According to DFT-r2SCAN, rhombohedral ordered Ba₀.₇₅Ca₀.₂₅Pd₂ (R3m, No. 160) has an electrons per atom (filled shells, Ba 5p) of 5.9, a band centre from the Fermi level (filled shells, Ba 5p) of -13.82 eV, an electrons per atom (filled shells, Pd 4d) of 9.5 and a band centre from the Fermi level (filled shells, Pd 4d) of -2.70 eV.
At the DFT-r2SCAN level, tetragonal Rb₂AgLuF₆ (I4/m, No. 87) shows a r2SCAN gap without the coupling of 3.46 eV.
At the DFT-r2SCAN level, Sr3Mg2Ag4 (C2/m) shows an elastic constant (C46) of -2.0 GPa.
At the r2SCAN+U+rVV10 level, monoclinic MnF₄ (manganese tetrafluoride) (P2₁/c, No. 14) shows an energy above hull of 17 meV/atom and a density of 3.72 g/cm³.
According to DFT-r2SCAN, tetragonal Ca₂NiAuN (P4/mmm, No. 123) has a resistivity times mean free path along worst axis of 31.1 ×10⁻¹⁶ Ω m².
At the r2SCAN+U level, monoclinic KHg₂Np₃Cl₁₂ (C2/m, No. 12) shows a net spin moment (with spin-orbit coupling) of 9.62 μB per formula unit.
At the DFT-r2SCAN level, tetragonal CrFe₂Pt (P4/mmm, No. 123) shows an absorption of a small sphere in water (400 to 700 nm) of 8.8 μm²/μm³ and an absorption of a small sphere in water (700 to 1350 nm) of 2.2 μm²/μm³.
According to DFT-r2SCAN, trigonal MgRhBi₂ (P3̄m1, No. 164) has a width of hyperbolic range of 0.00 eV and a mean interband ε2 from 800 to 2500 nm of 31.
According to r2SCAN+rVV10, monoclinic Tl₂SnGeCl₆ (Cm, No. 8) has an energy above hull of 65 meV/atom, a cohesive energy of 3.12 eV/atom, a density of 4.37 g/cm³ and a formation energy with spin-orbit coupling of -1.073 eV/atom.
According to DFT-HSE06, monoclinic Ti₃S₄ (C2/m, No. 12) has a computed band gap of 0.00 eV.
According to DFT-r2SCAN, orthorhombic Ba₄CuAg₃ (Pmm2, No. 25) has a colour CIELAB (L*) of 77, a colour CIELAB (a*) of 0.00, a colour CIELAB (b*) of 10 and a colour CIELAB (C*) of 10.
At the DFT-r2SCAN level, monoclinic La₂Pt₂Al (C2/c, No. 15) shows a field gradient Vzz (La) of 10.3 ×10²¹ V/m², a field gradient's asymmetry (La) of 0.98, a quadrupole coupling size (La) of 51.3 MHz, a highest NQR line (La) of 9.86 MHz, a field gradient Vzz (Al) of -0.91 ×10²¹ V/m² and a field gradient's asymmetry (Al) of 0.14.